First-principles data

Crystal & Symmetry & measured & Method & Result \\
\hline
YbPd2Al3 & P6/mmm, no. 191 & - & DFT-PBE & ρ 7.17 g/cm³; signed distance to the hull of all other phases (positive above) -8 meV per atom; cohesive energy of the solid 4.02 eV/atom; DOS at EF 0.85 per eV per atom \\
TlZnVO4 & P6_3, no. 173 & - & DFT-r2SCAN & ρ 5.36 g/cm³; signed distance to the hull of all other phases (positive above) -13 meV per atom; cohesive energy of the solid 4.80 eV/atom \\
Rh2VSn & Fm-3m, no. 225 & - & DFT-r2SCAN & ρ 10.11 g/cm³; signed distance to the hull of all other phases (positive above) 48 meV per atom; cohesive energy of the solid 5.14 eV/atom; DOS at EF 0.40 per eV per atom \\
CsKAu2S4 & P4/mbm, no. 127 & - & DFT-r2SCAN & ρ 5.24 g/cm³; signed distance to the hull of all other phases (positive above) 16 meV per atom; cohesive energy of the solid 3.22 eV/atom \\
K3Na2Se4I & P6_3/mmc, no. 194 & - & r²SCAN+rVV10 & ρ 3.11 g/cm³; signed distance to the hull of all other phases (positive above) 29 meV per atom; cohesive energy of the solid 2.89 eV/atom \\
Cs2CaCoO4 & P2_1/m, no. 11 & - & r²SCAN+U & ρ 4.51 g/cm³; signed distance to the hull of all other phases (positive above) 18 meV per atom \\
Ba3Al4Ge4 & P-6m2 & - & DFT-r2SCAN & ρ 4.01 g/cm³; signed distance to the hull of all other phases (positive above) 156 meV per atom; cohesive energy of the solid 3.66 eV/atom; DOS at EF 0.43 per eV per atom \\
RbCrCl3 & C2/c, no. 15 & - & r²SCAN+U & ρ 2.98 g/cm³; signed distance to the hull of all other phases (positive above) -10 meV per atom \\
CsK4Br5 & Immm, no. 71 & - & r²SCAN+rVV10 & ρ 3.05 g/cm³; signed distance to the hull of all other phases (positive above) 24 meV per atom; cohesive energy of the solid 3.16 eV/atom \\
tetragonal SrMoO4 & - & density 4.662 g/cm³ (scheelite) & DFT-r2SCAN & ρ 4.69 g/cm³; signed distance to the hull of all other phases (positive above) -271 meV per atom; cohesive energy of the solid 5.90 eV/atom \\
KBaSb & P63/mmc & - & r²SCAN+rVV10 & ρ 4.32 g/cm³; signed distance to the hull of all other phases (positive above) -62 meV per atom; cohesive energy of the solid 3.01 eV/atom \\
CsV2S2F & P4/mmm, no. 123 & - & DFT-r2SCAN & ρ 4.15 g/cm³; signed distance to the hull of all other phases (positive above) 111 meV per atom; cohesive energy of the solid 4.52 eV/atom \\
CoInCrS4 & Imma, no. 74 & - & DFT-r2SCAN & ρ 4.36 g/cm³; signed distance to the hull of all other phases (positive above) 42 meV per atom; cohesive energy of the solid 3.98 eV/atom \\
MnCuGa4 & P4_2/mmc, no. 131 & - & DFT-r2SCAN & ρ 7.06 g/cm³; signed distance to the hull of all other phases (positive above) 17 meV per atom; cohesive energy of the solid 3.20 eV/atom; DOS at EF 0.26 per eV per atom \\
Mn3Co6Sn2Sb & Immm & - & DFT-r2SCAN & ρ 9.21 g/cm³; signed distance to the hull of all other phases (positive above) -2 meV per atom; cohesive energy of the solid 4.08 eV/atom; DOS at EF 0.28 per eV per atom \\
Bi2Te & P-3m1, no. 164 & - & r²SCAN+rVV10 & ρ 8.63 g/cm³; signed distance to the hull of all other phases (positive above) 5 meV per atom; cohesive energy of the solid 2.68 eV/atom; DOS at EF 0.04 per eV per atom \\